Calculated properties

Crystal, Space group, Functional, V_zz at the Cs nucleus [×10²¹ V/m²], Cesium electric field gradient (EFG) asymmetry parameter, Magnitude of the Cs quadrupole coupling constant [MHz], Highest nuclear quadrupole resonance frequency of cesium [MHz], V_zz at the Na nucleus [×10²¹ V/m²], Sodium electric field gradient (EFG) asymmetry parameter
Cs1 Na1 Pb1 S2, C2/m, r2SCAN+rVV10, -6.86, 0.30, 0.569, 0.121, 0.67, 0.65